Formula, Case, Functional, Remark, Result
Ti (0001)/CaO (110) (rock salt type) interface, -, r2SCAN+rVV10 with HSE06 band edges, -, φBn 1.08 eV
HfIr3/GaN (000-1) Schottky contact, -, r2SCAN with HSE06 band edges, this method failed its lab check, φBn 0.91 eV; φBp 2.24 eV
MgEr/AlN (0001) Schottky contact, -, r2SCAN with HSE06 band edges, this method failed its lab check; 4f levels left out, φBn 3.03 eV; φBp 2.58 eV
VNi3/Si (111) Schottky contact, -, r2SCAN with HSE06 band edges, this method failed its lab check, φBn 0.51 eV; φBp 0.61 eV
Pm-3m MgPd(100) on 6H SiC(10-10), -, r2SCAN+rVV10 with HSE06 band edges, this method failed a lab check: a barrier's change between two metals on one substrate, φBn 1.52 eV; φBp 1.40 eV
cubic NiSi2 (111)/SiO2 (101) (P4_12_12) interface, -, r2SCAN+rVV10 with HSE06 band edges, this method failed a lab check: a barrier's change between two metals on one substrate, φBn 3.28 eV; φBp 4.27 eV
Pm-3m NdZn(110) on Fd-3m La2Hf2O7(110), -, r2SCAN+rVV10 with HSE06 band edges, this method failed a lab check: a barrier's change between two metals on one substrate; 4f levels left out, φBn 1.43 eV; φBp 4.47 eV
"W-for-Ni substitution at the NiSi/Si interface, NiSi(010) ∥ Si(001)", sheet concentration of 1.69×10¹⁴ atoms/cm², HSE06 hybrid DFT, an idealized interface; the same calculation in r2SCAN failed its lab check, electron Schottky barrier height 0.76 eV; p-type Schottky barrier height 0.39 eV